Simulation summary

We ran PET-OMat-S (machine-learned potential) on a Ni-for-Pd substitution in ZrPdIn₅ [P4/mmm] (site fraction 1/4) and found that its ΔE_sub is 0.74 eV.